Computed values

Crystal  Space group  System  Functional  50% thermal conductivity accumulation frequency at 100 nm grain size [cm⁻¹]  90% thermal conductivity accumulation frequency at 100 nm grain size [cm⁻¹]
BiCa4NTe  Cmcm, No. 63  300 K  r2SCAN+rVV10  52  284
AsBiCaMg2  P3m1, No. 156  600 K  r2SCAN+rVV10  47  125
Ba3CaMo2O9  C2, No. 5  600 K  r2SCAN+U  63  319
Br10PdY6  P-1, No. 2  300 K  r2SCAN+rVV10  27  123
Mg6O8Sn  Fm-3m, No. 225  600 K  DFT (r2SCAN)  117  340
zinc hexathiohypodiphosphate (Zn2P2S6)  R-3, No. 148  300 K  r2SCAN+rVV10  41  150
CuNaO  I4/mmm, No. 139  300 K  DFT (r2SCAN)  69  188
BiAl2Se4  P4/nnc  at 300 K  r2SCAN+rVV10  43  168